Simulation summary

formula & case & theory & remark & core-level N 1s binding-energy shift (relative to N bonded to H and 2 C in gaseous pyrrole) [eV] & initial-state part of the N 1s shift (relative to N bonded to H and 2 C in gaseous pyrrole) [eV] & final-state (screening) part of the N 1s shift (relative to N bonded to H and 2 C in gaseous pyrrole) [eV] \\
\hline
amorphous HfO$_{2}$ surface with OH at an areal density of 6.7 nm⁻² & N atom (in a molecule with no bond to the surface; bonded to H and 2 C) of intact adsorbed pyrrole, coverage 0.84 × 10¹⁴ cm⁻² & r2SCAN ΔSCF on r2SCAN+rVV10 geometries & not checked against measurements; one small patch, and a learned potential made the glass & -0.94 & 0.32 & -1.26 \\